Computed values

formula, case, functional, remark, result
amorphous In-Ga-Zn-O (In:Ga:Zn = 2:1:3), "O atom (bonded to 1 In, 1 Ga and 2 Zn; 3.15 Å from the defect) at an O vacancy holding two H (charge 0; as two H on metals; the missing O was bonded to 3 In and 1 Zn; nearest metals In at 2.0 Å, In at 2.1 Å, Zn at 2.5 Å, In at 2.6 Å and Zn at 3.2 Å)", HSE06 on r2SCAN geometries, "such values missed their lab check; a learned potential made the glass; the sign means little, as η is near 1", ¹⁷O quadrupolar coupling constant C_Q -1.82 MHz
amorphous In-Zn mixed oxide with a molar In-to-Zn ratio of 2:1, "O atom (bonded to 3 In and 1 Zn; 3.17 Å from the defect) at an O vacancy with one H 3.3 Å away (charge -1; as H on metal; the missing O was bonded to 3 In and 1 Zn; the metals nearest to the vacant site are In at 1.8 Å, In at 1.9 Å, In at 2.0 Å, In at 3.4 Å and In at 3.5 Å)", r2SCAN, "such values missed their lab check; a learned potential made the glass; metals trap two of the electrons, and in HSE06 such forms are almost never as stable as charge +1; the sign means little, as η is near 1", ¹⁷O quadrupolar coupling constant C_Q 3.95 MHz; electric-field-gradient (EFG) asymmetry η 0.95
amorphous Ga-Zn mixed oxide with a molar Ga-to-Zn ratio of 2:1, "O atom (bonded to 2 Ga and 1 Zn; 3.76 Å from the defect) at interstitial H (charge -1; as a hydroxyl; nearest metals Zn at 2.4 Å, Ga at 2.4 Å, Ga at 2.4 Å, Zn at 2.5 Å and Ga at 2.6 Å)", r2SCAN, such values missed their lab check; a learned potential made the glass; metals trap two of the electrons; includes a lasting rearrangement of the glass, ¹⁷O quadrupolar coupling constant C_Q 5.00 MHz; electric-field-gradient (EFG) asymmetry η 0.79
amorphous In-Ga-Zn-O (In:Ga:Zn = 2:3:1), "O atom (bonded to 1 In, 1 Ga and 1 Zn; 2.69 Å from the defect) at interstitial H (charge -1; as a hydroxyl; nearest metals Zn at 2.4 Å, In at 2.5 Å, In at 2.5 Å, Ga at 2.7 Å and Ga at 2.7 Å)", HSE06 on r2SCAN geometries, "such values missed their lab check; a learned potential made the glass; metals trap two of the electrons, and in HSE06 such forms are almost never as stable as charge +1", ¹⁷O quadrupolar coupling constant C_Q 3.54 MHz
amorphous In-Ga-Zn-O (In:Ga:Zn = 3:2:1), "O atom (bonded to 1 In, 1 Ga and 1 Zn; 2.86 Å from the defect) at an O vacancy (charge +2; the missing O was bonded to 2 In, 1 Ga and 1 Zn; nearest metals In at 2.4 Å, In at 2.5 Å, Ga at 2.6 Å, Zn at 2.9 Å and Zn at 3.0 Å)", LAK on r2SCAN geometries, such values missed their lab check; a learned potential made the glass, ¹⁷O quadrupolar coupling constant C_Q 4.72 MHz
amorphous In-Ga mixed oxide with a molar In-to-Ga ratio of 1:2, "O atom (bonded to 1 In and 2 Ga; 2.93 Å from the defect) at an O vacancy (charge +2; the missing O was bonded to 1 In and 2 Ga; nearest metals In at 2.4 Å, Ga at 2.5 Å, Ga at 2.6 Å, Ga at 2.8 Å and Ga at 3.2 Å)", r2SCAN, such values missed their lab check; a learned potential made the glass; includes a lasting rearrangement of the glass, ¹⁷O quadrupolar coupling constant C_Q 5.26 MHz; electric-field-gradient (EFG) asymmetry η 0.18
amorphous In-Ga mixed oxide with a molar In-to-Ga ratio of 1:5, "O atom (bonded to 1 In and 2 Ga at 1.85 to 2.22 Å), melt-quench model no. 8, without defects", HSE06 on r2SCAN geometries, such values missed their lab check; a learned potential made the glass, ¹⁷O quadrupolar coupling constant C_Q -5.51 MHz
amorphous In-Ga-Zn-O (In:Ga:Zn = 1:2:1), "O atom (neighbours Ga at 1.82 Å (which has 4 O), Zn at 1.95 Å (3 O), Ga at 2.07 Å (6 O); 2.59 Å from the defect) at interstitial H (charge -1; as H on metal; nearest metals Ga at 1.6 Å, Zn at 2.2 Å, Zn at 2.6 Å, Ga at 3.1 Å and Ga at 3.2 Å)", HSE06 on r2SCAN geometries, such values missed their lab check; a learned potential made the glass; usually not the lowest form at this charge; includes a lasting rearrangement of the glass, ¹⁷O quadrupolar coupling constant C_Q 5.60 MHz; electric-field-gradient (EFG) asymmetry η 0.67
amorphous In-Zn mixed oxide with a molar In-to-Zn ratio of 1:2, "O atom (bonded to 4 Zn; 3.29 Å from the defect) at an O vacancy (charge 0; the missing O was bonded to 1 In and 3 Zn; nearest metals Zn at 1.7 Å, Zn at 1.8 Å, In at 2.2 Å, Zn at 2.7 Å and In at 3.0 Å)", r2SCAN, such values missed their lab check; a learned potential made the glass; it may ionize in a larger cell; includes a lasting rearrangement of the glass, ¹⁷O quadrupolar coupling constant C_Q 1.84 MHz; electric-field-gradient (EFG) asymmetry η 0.43
amorphous In-Zn mixed oxide with a molar In-to-Zn ratio of 1:5, "O atom (bonded to 1 In and 3 Zn; 3.11 Å from the defect) at an O vacancy (charge +2; the missing O was bonded to 1 In and 3 Zn; nearest metals Zn at 2.0 Å, Zn at 2.2 Å, Zn at 2.5 Å, In at 2.6 Å and In at 3.3 Å)", HSE06 on r2SCAN geometries, such values missed their lab check; a learned potential made the glass, ¹⁷O quadrupolar coupling constant C_Q -1.78 MHz
amorphous In-Ga-Zn oxide (In:Ga:Zn = 4:1:1), "O atom (bonded to 3 In; 3.38 Å from the defect) at an O vacancy (charge 0; the missing O was bonded to 3 In; nearest metals In at 1.5 Å, In at 2.3 Å, In at 2.8 Å, In at 3.8 Å and In at 3.9 Å)", r2SCAN, such values missed their lab check; a learned potential made the glass; includes a lasting rearrangement of the glass, ¹⁷O quadrupolar coupling constant C_Q 2.17 MHz; electric-field-gradient (EFG) asymmetry η 0.83
amorphous Ga-Zn oxide (Ga:Zn = 5:1), "O atom (bonded to 2 Ga and 1 Zn at 1.83 to 1.93 Å), defect-free, quenched sample 7", HSE06 on r2SCAN geometries, such values missed their lab check; a learned potential made the glass, ¹⁷O quadrupolar coupling constant C_Q 5.93 MHz
amorphous Ga-Zn oxide (Ga:Zn = 1:5), "O atom (bonded to 1 Ga and 2 Zn at 1.82 to 1.95 Å), defect-free, quenched sample 5", HSE06 on r2SCAN geometries, such values missed their lab check; a learned potential made the glass, ¹⁷O quadrupolar coupling constant C_Q 4.44 MHz
amorphous In-Ga-Zn-O (In:Ga:Zn = 5:1:6), "O atom (neighbours In at 2.03 Å (which has 5 O), In at 2.05 Å (5 O), In at 2.08 Å (5 O); 3.04 Å from the defect) at interstitial H (charge -1; as H on metal; nearest metals Zn at 1.7 Å, Zn at 1.9 Å, In at 2.3 Å, Zn at 2.5 Å and Zn at 3.1 Å)", HSE06 on r2SCAN geometries, such values missed their lab check; a learned potential made the glass; usually not the lowest form at this charge; includes a lasting rearrangement of the glass, ¹⁷O quadrupolar coupling constant C_Q 4.91 MHz; electric-field-gradient (EFG) asymmetry η 0.28
amorphous Ga-Zn oxide (Ga:Zn = 1:1), "O atom (bonded to 2 Ga and 2 Zn; to 2 Ga and 1 Zn without the defect; 2.49 Å from the defect) at an O vacancy holding one H (charge -1; as H on metal; the missing O was bonded to 2 Ga and 1 Zn; nearest metals Zn at 1.7 Å, Ga at 1.9 Å, Zn at 2.5 Å, Zn at 3.0 Å and Ga at 3.1 Å)", HSE06 on r2SCAN geometries, such values missed their lab check; a learned potential made the glass; metals trap two of the electrons; includes a lasting rearrangement of the glass, ¹⁷O quadrupolar coupling constant C_Q 1.86 MHz
amorphous In-Ga-Zn oxide (In:Ga:Zn = 1:4:1), "O atom (neighbours Ga at 1.82 Å (which has 4 O), Ga at 1.87 Å (4 O), Ga at 2.19 Å (5 O); 2.62 Å from the defect) at an O vacancy (charge +2; the missing O was bonded to 2 Ga and 1 Zn; nearest metals Ga at 1.6 Å, Ga at 2.4 Å, Zn at 2.7 Å, Ga at 3.0 Å and Ga at 3.5 Å)", LAK on r2SCAN geometries, such values missed their lab check; a learned potential made the glass; includes a lasting rearrangement of the glass, ¹⁷O quadrupolar coupling constant C_Q 5.74 MHz; electric-field-gradient (EFG) asymmetry η 0.17
amorphous In-Ga-Zn-O (In:Ga:Zn = 1:1:4), "O atom (bonded to 1 In and 3 Zn; 3.44 Å from the defect) at an O vacancy with one H 2.9 Å away (charge -1; as H on metal; the missing O was bonded to 4 Zn; the metals nearest to the vacant site are Zn at 1.1 Å, Zn at 1.6 Å, Zn at 2.2 Å, Zn at 3.2 Å and Zn at 3.3 Å)", HSE06 on r2SCAN geometries, "such values missed their lab check; a learned potential made the glass; metals trap two of the electrons, and in HSE06 such forms are almost never as stable as charge +1; includes a lasting rearrangement of the glass", ¹⁷O quadrupolar coupling constant C_Q 2.74 MHz
amorphous In-Ga mixed oxide with a molar In-to-Ga ratio of 2:1, "O atom (bonded to 1 In and 2 Ga; 3.69 Å from the defect) at an O vacancy (charge 0; the missing O was bonded to 2 In and 1 Ga; nearest metals Ga at 1.6 Å, In at 2.0 Å, In at 2.6 Å, In at 3.1 Å and In at 3.4 Å)", LAK on r2SCAN geometries, such values missed their lab check; a learned potential made the glass, ¹⁷O quadrupolar coupling constant C_Q -3.56 MHz
Ga₂O₃ (amorphous), "O atom (bonded to 3 Ga; 2.23 Å from the defect) at an O vacancy with one H 2.3 Å away (charge -1; as H on metal; the missing O was bonded to 3 Ga; the metals nearest to the vacant site are Ga at 1.0 Å, Ga at 1.7 Å, Ga at 3.0 Å, Ga at 3.5 Å and Ga at 3.6 Å)", HSE06 on r2SCAN geometries, "such values missed their lab check; a learned potential made the glass; metals trap two of the electrons; includes a lasting rearrangement of the glass; the sign means little, as η is near 1", ¹⁷O quadrupolar coupling constant C_Q 4.00 MHz
amorphous In-Ga mixed oxide with a molar In-to-Ga ratio of 1:1, "O atom (bonded to 3 Ga; 2.60 Å from the defect) at interstitial H (charge -1; as a hydroxyl; nearest metals In at 2.4 Å, Ga at 2.4 Å, Ga at 2.5 Å, Ga at 2.8 Å and Ga at 3.1 Å)", r2SCAN, "such values missed their lab check; a learned potential made the glass; it may ionize in a larger cell; metals trap two of the electrons, and in HSE06 such forms are almost never as stable as charge +1", ¹⁷O quadrupolar coupling constant C_Q 6.05 MHz; electric-field-gradient (EFG) asymmetry η 0.75
amorphous Ga-Zn mixed oxide with a molar Ga-to-Zn ratio of 1:2, "O atom (bonded to 2 Ga and 2 Zn at 1.84 to 2.30 Å), melt-quench model no. 6, without defects", r2SCAN, such values missed their lab check; a learned potential made the glass, ¹⁷O quadrupolar coupling constant C_Q 2.96 MHz; electric-field-gradient (EFG) asymmetry η 0.80
low-density a-InGaZnO₄ model with ρ = 5.24 g·cm⁻³, "O atom (bonded to 3 In and 1 Ga; to 3 In without the defect; 2.98 Å from the defect) at an O vacancy holding one H (charge -1; as H on metal; the missing O was bonded to 2 In and 1 Zn; nearest metals In at 1.5 Å, In at 1.8 Å, Zn at 2.1 Å, Ga at 3.3 Å and Zn at 3.5 Å)", r2SCAN, "such values missed their lab check; a learned potential made the glass; it may ionize in a larger cell; metals trap two of the electrons, and in HSE06 such forms are almost never as stable as charge +1", ¹⁷O quadrupolar coupling constant C_Q 1.74 MHz; electric-field-gradient (EFG) asymmetry η 0.60
amorphous In-Ga mixed oxide with a molar In-to-Ga ratio of 3:1, "O atom (bonded to 4 In at 2.13 to 2.24 Å), melt-quench model no. 7, without defects", r2SCAN, such values missed their lab check; a learned potential made the glass, ¹⁷O quadrupolar coupling constant C_Q 2.75 MHz; electric-field-gradient (EFG) asymmetry η 0.89
amorphous In-Ga-Zn oxide (In:Ga:Zn = 10:1:1), "O atom (bonded to 3 In; 2.61 Å from the defect) at an O vacancy with one H 2.5 Å away (charge -1; as H on metal; the missing O was bonded to 3 In and 1 Ga; the metals nearest to the vacant site are Ga at 1.6 Å, In at 2.1 Å, In at 2.2 Å, In at 2.4 Å and In at 3.6 Å)", r2SCAN, "such values missed their lab check; a learned potential made the glass; the structure isn't a minimum in HSE06; metals trap two of the electrons, and in HSE06 such forms are almost never as stable as charge +1", ¹⁷O quadrupolar coupling constant C_Q 5.89 MHz; electric-field-gradient (EFG) asymmetry η 0.20